Simulation summary

rev-vdW-DF2 predicts that the CH₂NC–H bond-breaking step CH₃NC* → CH₂NC* + H* on Ni-terminated δ-Ni₂Si(100) (b < a < c) with 15.3 Si nm⁻² preadsorbed (supercell area of 1.05 nm²) (remark: the barrier may be too high, as the path starts above the reactants' lowest state; the surface itself rearranges) has a length of the breaking C-H bond in the transition state of 1.47 Å, a TS imaginary mode frequency with a frozen slab (absolute value) of 1083 cm-1, a net adsorbate charge at the transition state from Bader analysis of -1.85 e and a zero-point vibrational energy correction to the forward reaction barrier of -0.21 eV.
LC-ωPBE-D3(BJ)/SMD//B3LYP-D4 gives OH⁻ attack on a Ge(SiH₃)(OH)₂-SiH₃ cluster representing SiGe with Ge–Si bond rupture in aqueous medium (no additional explicit waters, 1 M etchant, associative pathway) (remark: this method missed its lab check; with so few waters the separated reactants lie too high, so the etchant seems too reactive) a ΔG of the product complex vs. separated reactants (25 °C) of -41.9 kJ/mol.